Simulation summary

| compound | case | method | remark | result |
|---|---|---|---|---|
| gas-phase reaction Si(OMe)3(OEt) → Si(OMe)2(OEt) + OMe | - | ωB97M(2)//PBE0-D3(BJ) | not checked against measurements | bond-breaking enthalpy at 298 K 520.0 kJ mol⁻¹ |
| gas-phase reaction RhCp(C2Me2)(CO) → RhCp(C2Me2) + CO | C2Me2: 2-butyne | CCSD(T)//PBE0-D3(BJ) | not checked against measurements | bond-breaking enthalpy at 298 K 118.2 kJ mol⁻¹ |
| gas-phase reaction ReO3(OH) → ReO3 + OH | - | PBE0-D3(BJ) | not checked against measurements | bond-breaking enthalpy at 298 K 437.1 kJ mol⁻¹; reaction entropy at a temperature of 298 K and a pressure of 1 bar 152 J/(mol K) |
| the gas-phase reaction Ru(CO)4(OH2) → Ru(CO)3(OH2) + CO | - | PBE0-D3(BJ) | this method missed its lab check | bond-breaking enthalpy at 298 K 112.5 kJ mol⁻¹; reaction entropy at a temperature of 298 K and a pressure of 1 bar 148 J/(mol K) |
| the gas-phase reaction SnMe3(OiPr) → SnMe2(OiPr) + Me | - | CCSD(T)//PBE0-D3(BJ) | - | bond-breaking enthalpy at 298 K 289.5 kJ mol⁻¹ |
| the gas-phase reaction HfCl2(NH2)2 → HfCl2(NH2) + NH2 | - | ωB97M-V//PBE0-D3(BJ) | not checked against measurements | bond-breaking enthalpy at 298 K 444.2 kJ mol⁻¹; reaction Gibbs energy, ΔrG, at T = 298 K and p = 1 bar 398 kJ mol⁻¹; reaction Gibbs energy, ΔrG, at T = 500 K and p = 1 bar 368 kJ mol⁻¹; reaction Gibbs energy, ΔrG, at T = 700 K and p = 1 bar 338 kJ mol⁻¹ |
| gas-phase reaction Ti(NiPr2)4 → Ti(NiPr2)3 + NiPr2 | - | ωB97M(2)//PBE0-D3(BJ) | not checked against measurements | bond-breaking enthalpy at 298 K 257.2 kJ mol⁻¹ |
| gas-phase reaction Ni(CO)3(PF3) → Ni(CO)2(PF3) + CO | - | CCSD(T)//PBE0-D3(BJ) | the program warned about an electronic state | bond-breaking enthalpy at 298 K 136.6 kJ mol⁻¹ |
| the gas-phase reaction PbH3 → PbH2 + H | - | CCSD(T)//PBE0-D3(BJ) | - | bond-breaking enthalpy at 298 K 131.5 kJ mol⁻¹ |
| the gas-phase reaction PMe2Cl → PMe2 + Cl | - | PBE0-D3(BJ) | - | bond-breaking enthalpy at 298 K 351.6 kJ mol⁻¹; reaction entropy at a temperature of 298 K and a pressure of 1 bar 135 J/(mol K) |
| gas-phase reaction GeBr → Ge + Br | - | CCSD(T)//PBE0-D3(BJ) | - | bond-breaking enthalpy at 298 K 326.5 kJ mol⁻¹ |
| gas-phase reaction Co(C2Me2)(CO)2(NO) → Co(C2Me2)(CO)(NO) + CO | C2Me2: 2-butyne | ωB97M-V//PBE0-D3(BJ) | this method missed its lab check; the functionals disagree widely; spin-contaminated | bond-breaking enthalpy at 298 K 47.6 kJ mol⁻¹; reaction Gibbs energy, ΔrG, at T = 298 K and p = 1 bar 5 kJ mol⁻¹; reaction Gibbs energy, ΔrG, at T = 500 K and p = 1 bar -25 kJ mol⁻¹; reaction Gibbs energy, ΔrG, at T = 700 K and p = 1 bar -53 kJ mol⁻¹ |
| the gas-phase reaction Ir(acac)(cod) → Ir(acac) + cod | acac: acetylacetonato, cod: 1,5-cyclooctadiene | PBE0-D3(BJ) | not checked against measurements | bond-breaking enthalpy at 298 K 491.6 kJ mol⁻¹; reaction entropy at a temperature of 298 K and a pressure of 1 bar 214 J/(mol K) |
| the gas-phase reaction SnH3(NMe2) → SnH3 + NMe2 | - | CCSD(T)//PBE0-D3(BJ) | not checked against measurements | bond-breaking enthalpy at 298 K 256.8 kJ mol⁻¹ |
| the gas-phase reaction BMe2Cl → BMe2 + Cl | - | r²SCAN-D4//PBE0-D3(BJ) | not checked against measurements | bond-breaking enthalpy at 298 K 508.2 kJ mol⁻¹ |
| gas-phase reaction TiCl3(OEt) → TiCl2(OEt) + Cl | - | ωB97M-V//PBE0-D3(BJ) | - | bond-breaking enthalpy at 298 K 370.1 kJ mol⁻¹; reaction Gibbs energy, ΔrG, at T = 298 K and p = 1 bar 327 kJ mol⁻¹; reaction Gibbs energy, ΔrG, at T = 500 K and p = 1 bar 298 kJ mol⁻¹; reaction Gibbs energy, ΔrG, at T = 700 K and p = 1 bar 269 kJ mol⁻¹ |